{"compound": "gaseous RuOBr4", "system": "name: tetrabromooxoruthenium", "method": "ωB97M-V//ωB97X-D3(BJ)", "remark": "not checked against measurements", "first vertical ionization energy [eV]": 9.80, "adiabatic ionization energy (AIE) including structural rearrangement of the cation [eV]": 9.26, "AEA [eV]": 4.54}
{"compound": "gas-phase dissociative ionization e⁻ + SiH2(OtBu) → SiH(OtBu)⁺ + H + 2 e⁻", "method": "CCSD(T)//ωB97X-D3(BJ)", "remark": "not checked against measurements", "0 K thermochemical limit for the reaction [eV]": 10.40}
{"compound": "gas-phase fragmentation of the rearranged Ti(GeH₃)Cl₃⁺ cation to Cl⁺ and neutral Ti(GeH₃)Cl₂", "method": "ωB97M-V//ωB97X-D3(BJ)", "remark": "not checked against measurements", "D(0 K) [eV]": 9.16}
{"compound": "SiN(C(CH₃)(NCH₃))(CH₃)(ads) on Ru(101̄1)", "method": "rev-vdW-DF2", "remark": "some starts fell apart, so it may be short-lived", "net QTAIM charge on the adsorbate [e]": -0.05, "ΔΦ_ads at an area of 0.93 nm² per adsorbate [eV]": -1.23, "ω_max of the adsorbate (harmonic) [1/cm]": 3031}
{"compound": "MgCl₂(101̄4)", "system": "reaction Mg* + 2 Cl* + CF3COOH(g) → Mg vacancy + MgCl(CF3COO)(g) + HCl(g) at a top Mg atom (originally bonded to 5 Cl), surface area of 1.56 nm² per cell", "method": "RPBE//r2SCAN+rVV10", "remark": "r2SCAN+rVV10 missed its lab check on which materials etch", "overall energy of reaction per atom etched [eV]": 1.84}
{"compound": "polar-face SiO₂/4H-SiC interface model 2", "system": "C atom (bonded to 3 Si at 1.99 to 2.00 Å; 0.0 Å from the defect's centre; 0.4 Å into the amorphous SiO2 from the interface at the Si face (0001) of 4H-SiC) at a C dangling bond (backed by three Si, a C adatom over a second-layer C) (charge 0; spin moment 1 μB; 0.4 Å into the amorphous SiO2 from the interface at the Si face (0001) of 4H-SiC) in a stack", "method": "r2SCAN ΔSCF on HSE06 geometries", "remark": "atoms' shifts narrowly missed their lab check; one small model of the interface; the mean of any spin-split line", "C 1s core-level shift relative to the same atom in the defect-free structure [eV]": 0.06}
{"compound": "bare Au(111) substrate", "system": "ordered monolayer of the thiol C6HF5S (R-SH → RS* + ½ H2, R = pentafluorophenyl), 3.92 molecules/nm², 2 per cell", "method": "optB88-vdW on rev-vdW-DF2 geometries", "remark": "not checked against measurements; noisy by about 0.05 eV; without the herringbone reconstruction", "work function of the bare surface [eV]": 5.51}
{"compound": "gas-phase reaction AlH2(CH3CH(CH3)O) → AlH(CH3CH(CH3)O) + H", "method": "RPBE//PBE0-D3(BJ)", "remark": "not checked against measurements", "reaction enthalpy at 298 K [kJ/mol]": 321.9}
{"compound": "wurtzite CoO(0001) with 5.7 bridging OH per nm² (a model of cobalt's native oxide)", "system": "reaction Ru(EtCp)2 → Ru(EtCp)* + EtCp* (Ru(EtCp)2 = bis(ethylcyclopentadienyl)ruthenium), 1.40 nm² cell", "method": "r2SCAN+rVV10", "remark": "this method missed its lab check on barriers; a lower path may exist; the saddle covers only part of the step", "ETS − EIS, with the adsorbed state as initial state (IS) [eV]": 2.38, "ΔE‡ relative to the separated reactants [eV]": 1.33}
{"compound": "B_Se point defect in suspended monolayer InSe", "method": "r2SCAN+rVV10", "remark": "a lower bound, as the guest's own compounds aren't counted; not checked against measurements", "E_f(q = 0), In-rich, μ_B = μ(α-B) [eV]": 3.42, "E_f(q = 0), Se-rich, μ_B = μ(α-B) [eV]": 4.62}
{"compound": "the gas-phase reaction CF3 → CF2 + F", "method": "a collision-limit estimate on r2SCAN-D4//PBE0-D3(BJ)", "remark": "not checked against measurements", "log10 k∞ (s⁻¹), upper bound, 200 °C": -25.7, "log10 k∞ (s⁻¹), upper bound, 300 °C": -18.2, "log10 k∞ (s⁻¹), upper bound, 400 °C": -13.0}
{"compound": "bare Ge(100), with buckled dimers (p(2×2)) versus amorphous SiO2 with 4.1 OH per nm²", "system": "initial uptake of methylsilane with no inhibitor, precursor at 10 Pa", "method": "transition-state theory on r2SCAN+rVV10 (no better than guessing on published processes)", "remark": "this method missed its lab check on sticking probabilities; first steps on ideal surfaces, not a film's selectivity; one patch of a glass that a learned potential made; the limits are for a further step that takes 1 s or no time; the slab has a lower form; this approach missed its lab check on selectivity", "lower limit on log10 of the uptake rate on the bare Ge surface normalized to that on SiO₂ at 500 °C": 4.7, "lower limit on log10 of the uptake rate on the bare Ge surface normalized to that on SiO₂ at 600 °C": 2.9, "upper bound on log₁₀[r_uptake(bare Ge)/r_uptake(SiO₂)] at T = 500 °C": 6.4, "upper bound on log₁₀[r_uptake(bare Ge)/r_uptake(SiO₂)] at T = 600 °C": 5.8}
{"compound": "elementary step CH₂CH(ad) → CH₂(ad) + CH(ad) on TiSi(210) terminated by Si atoms (axis order b < c < a)", "method": "harmonic transition-state theory on optB88-vdW//rev-vdW-DF2", "remark": "the same calculation in rev-vdW-DF2 missed its lab check on barriers", "log10 k_fwd (s⁻¹) at 200 °C": -2.3, "log10 k_fwd (s⁻¹) at 300 °C": 0.4, "log10 k_fwd (s⁻¹) at 400 °C": 2.3, "log10 of the reverse rate constant in s⁻¹ at 300 °C, per site at unit coverages": 0.8}
{"compound": "(101̄0)-oriented wurtzite ZnO with 1.5 HCl/nm² adsorbed on a previously adsorbate-free surface", "system": "surface area of 1.34 nm² per cell", "method": "RPBE//r2SCAN+rVV10", "E_vac(modified) − E_vac(unmodified), each relative to the potential deep in the slab [eV]": 0.84}
{"compound": "amorphous In-Ga-O with In:Ga = 1:5", "system": "O atom (bonded to 1 In and 2 Ga at 1.85 to 2.13 Å) (the 2nd highest in coupling of 3 such), pristine structure from quench run 2", "method": "r2SCAN", "remark": "such values missed their lab check; a learned potential made the glass", "nuclear quadrupole coupling constant C_Q of ¹⁷O [MHz]": 5.74, "EFG asymmetry parameter η": 0.70}
{"compound": "Ir(111) surface with a 1/4 ML (2×2) oxygen overlayer in fcc hollow sites", "system": "surface Ir atom (bonded to 9 Ir, and to Al of the adsorbate; 1.2 Å below the adsorbate-free surface's top heavy atom) beside reacted AlHMe2 (split into CH3Al (on Ir and O), H (on Ir) and CH3 (on O)), surface coverage 0.98 nm⁻²", "method": "r2SCAN+rVV10", "remark": "other products may be lower", "shortest Ir–Ir bond length [Å]": 2.63, "largest bonded Ir–Ir distance [Å]": 2.78, "r(Ir_surf–Al_ads) [Å]": 2.50}
{"compound": "the third transition state in the aqueous cleavage of the Si-Si bond of Si(OH)2-Si on an edge of a ten-atom cage cut from silicon and capped with H, as on a (100) face (a cluster model of silicon) by F⁻", "system": "3 further explicit waters, etchant at 1 mol/L, associative path; at this point: H transfer", "method": "ωB97M-V/SMD//B3LYP-D4", "IAO net charge q(Si) of the central atom [e]": 1.61, "IAO partial charge of the leaving silicon atom [e]": -0.19}
{"compound": "RhSi", "space_group": "Pnma", "system": "(010) surface orientation, in-plane transport direction orthogonal to [100], no grain boundaries, purely diffuse surface scattering", "method": "r2SCAN + a Boltzmann size-effect model", "remark": "not checked against measurements; its bulk resistivity comes from a calculation that missed its lab check", "square-wire resistivity at 295 K and 5 nm linewidth [μΩ cm]": 119, "square-wire resistivity at 295 K and 10 nm linewidth [μΩ cm]": 93.2, "square-wire resistivity at 295 K and 20 nm linewidth [μΩ cm]": 80.4}
{"compound": "dried non-crystalline SiO₂ with strained, surface-exposed Si and free OH at an areal density of 1.4 nm⁻²", "system": "N atom (in C2H6N; bonded to 2 C, and to Si of the surface) of reacted SiH(NMe2)3 (split into C4H13N2Si (on O) and C2H6N (on Si)), surface coverage 0.69 nm⁻²", "method": "PBEsol ΔSCF on r2SCAN+rVV10 geometries", "remark": "its lab check passed, but had no case like this; one small patch, and a learned potential made the glass; the surface is metastable, as it has a lower form; other products may be lower", "N 1s BE (vs. E_vac of the adsorbate-free surface, one-point calibration to experiment) [eV]": 404.62}
{"compound": "monoclinic (P21/c) ZrO₂ with Ge on 12.5% of cation sites, the dopants filling adjacent cation planes in turn, normal to the polar phase's b axis", "system": "unstrained Zr₂₈Ge₄O₆₄ supercell", "method": "r2SCAN", "remark": "not checked against measurements; the monoclinic phase is strongly distorted", "shortest pseudocubic lattice parameter [Å]": 5.099, "bpc (apc ≤ bpc ≤ cpc) [Å]": 5.131, "longest pseudocubic lattice constant [Å]": 5.376}
{"compound": "monoclinic (P21/c) HfO2 with Sc on 6.25% of the cation sites and compensating vacancies on 1.56% of the O sites", "system": "clamped to the polar phase's (111) plane at +2% biaxial strain, in its own lowest orientation, one quasi-random Hf30Sc2O63 cell", "method": "HSE06 on r2SCAN+rVV10 geometries", "remark": "not checked against measurements", "calculated E_gap (counting any defect levels) [eV]": 5.26}
{"compound": "Sr-site co-substituted SrTiO₃ perovskite (1 Bi + 1 Li, 8-f.u. cell)", "system": "lowest-energy configuration found, zero stress, space group P4mm, pseudocubic axes with a ≤ b ≤ c", "method": "PBEsol", "remark": "not checked against measurements", "cell parameter a [Å]": 3.874, "b-axis length [Å]": 3.874, "c-axis lattice constant [Å]": 3.961, "formula-unit volume [Å^3]": 59.44, "average inter-octahedral bond angle at the shared anions [degrees]": 167.2}
{"compound": "AlN", "space_group": "P6₃mc", "system": "Ti substituting for Al at the I2 intrinsic stacking fault on (0001), net charge +1 e", "method": "r2SCAN", "remark": "not checked against measurements", "dopant segregation energy at the site closest to the fault plane, taken from the side of the polar fault with the lower dopant energy, negative values meaning segregation is favored [eV]": 0.332, "dopant segregation energy at the most favorable site near the fault, taken from the side of the polar fault with the lower dopant energy, negative values meaning segregation is favored [eV]": 0.012}
{"compound": "interstitial H₂ molecule in amorphous In-Ga-Zn oxide (In:Ga:Zn = 1:1:2)", "system": "sites beside voids, averaged", "method": "r2SCAN + transition-state theory", "remark": "a learned potential made the glass; not checked against measurements", "log10 of the hop frequency (s⁻¹) of H₂ over its lowest migration barrier at 100 °C, q = 0": 0.2, "log10 of the hop frequency (s⁻¹) of H₂ over its lowest migration barrier at 250 °C, q = 0": 3.7, "log10 of the hop frequency (s⁻¹) of H₂ over its lowest migration barrier at 400 °C, q = 0": 5.6}